First-principles data

MgCaLiNaBr₆ (R3, No. 146) by PET-MAD-S 1.6 (machine-learned potential) => formation energy per atom -2.00 eV per atom
SnVGe (P3₂12, No. 153) by HSE06 => formation energy per atom -0.01 eV per atom
ordered Sr₂Ir₂GaSi₀.₅Ge₀.₅ (I4mm, No. 107) by PET-OMat-S (machine-learned potential) => formation energy per atom -0.59 eV per atom
Ag₃Y₃Cd₂Mg₄ (Imm2, No. 44) by r2SCAN => formation energy per atom -0.22 eV per atom
Al₂AuSc₃ (P4/mmm, No. 123) by r2SCAN+SOC => formation energy per atom -0.62 eV per atom
ordered PtS₀.₈Se₁.₂ (P3m1, No. 156) by LDA (remark: doubtful: it relaxed to a cell whose proportions differ from the given one's by over 8%) => formation energy per atom -0.46 eV per atom
IrZr₆Sb₂ (P-62m, No. 189) by BEEF-vdW (remark: doubtful: it includes the strain energy of another functional's geometry) => formation energy per atom -0.67 eV per atom
Hf₃C₂ (R-3m, No. 166) by MS-PBEl (remark: doubtful: it includes the strain energy of another functional's geometry) => formation energy per atom -0.83 eV per atom
PtScGe (Pnma, No. 62) by LDA (remark: doubtful: it includes the strain energy of another functional's geometry) => formation energy per atom -1.12 eV per atom
HfSc2MnRu2 (I4/mmm) by vdW-DF2 (remark: doubtful: it includes the strain energy of another functional's geometry) => formation energy per atom -0.46 eV per atom
In₄IrBa (Pmma, No. 51) by HSE06 => formation energy per atom -0.47 eV per atom
V₂Ta₂CN₃ (P3m1, No. 156) by HSE06 (remark: doubtful: it includes the strain energy of another functional's geometry) => formation energy per atom -0.58 eV per atom
ScZrFeSiGe (Cm) by MACE-MPA-0 (machine-learned potential) => formation energy per atom -0.74 eV per atom
In3Al2As4Sb (Imm2) by PBEsol+D3 (remark: doubtful: it includes the strain energy of another functional's geometry) => formation energy per atom -0.24 eV per atom
MoTa₃As₃P (Cm, No. 8) by r2SCAN+SOC (remark: doubtful: it includes the strain energy of another functional's geometry) => formation energy per atom -0.62 eV per atom
ordered ZrSi₀.₅Ge₀.₅O₄ (I-4m2, No. 119) by SCAN+rVV10 => formation energy per atom -3.22 eV per atom
ordered Sc₀.₁₂₅In₀.₃₇₅Al₀.₅N (P3m1, No. 156) by r2SCAN => formation energy per atom -1.00 eV per atom
SnAuPd₂Cu₄ (Amm2, No. 38) by mBEEF (remark: doubtful: it includes the strain energy of another functional's geometry) => formation energy per atom -0.22 eV per atom
CuYMgP₂ (P3m1, No. 156) by HSE06 => formation energy per atom -1.07 eV per atom
Ti6Rh7Al16 (Fm-3m) by vdW-DF-cx (remark: doubtful: it includes the strain energy of another functional's geometry) => formation energy per atom -0.72 eV per atom
CuLa₃SiSe₇ (P6₃, No. 173) by mBEEF (remark: doubtful: it includes the strain energy of another functional's geometry) => formation energy per atom -1.59 eV per atom
Co₆Ge₂Si (P-62m, No. 189) by optPBE-vdW => formation energy per atom -0.13 eV per atom
CoTeI (Pmmn, No. 59) by rVV10 => formation energy per atom -0.27 eV per atom
CuPtSrAs₂ (P4/nmm, No. 129) by PET-MAD-S 1.6 (machine-learned potential) => formation energy per atom -0.75 eV per atom
ordered Ba₁.₅Sr₀.₂₅Ca₁.₂₅Mg (C2/m, No. 12) by PET-MAD-S 1.6 (machine-learned potential) => formation energy per atom -0.01 eV per atom
Ni₈PtPdCo₄Mn₂ (I-42m, No. 121) by r2SCAN-L (remark: doubtful: it includes the strain energy of another functional's geometry) => formation energy per atom -0.01 eV per atom
AlNi₃Ru₂Si₄ (Cmmm, No. 65) by r2SCAN => formation energy per atom -0.50 eV per atom
Ti₆SiC₂N₂ (C2/m, No. 12) by PET-MAD-S 1.6 (machine-learned potential) => formation energy per atom -1.13 eV per atom
ordered BeMg₀.₅Zn₀.₅Ge₂N₄ (Pm, No. 6) by SevenNet-0 (machine-learned potential) => formation energy per atom -0.46 eV per atom
SrScAgTe3 (Cmcm) by r2SCAN => formation energy per atom -1.28 eV per atom
RhNi3 (Pmmn) by PBEsol => formation energy per atom 0.04 eV per atom
ZnCaPbS₃ (Cmcm, No. 63) by SevenNet-0 (machine-learned potential) => formation energy per atom -1.08 eV per atom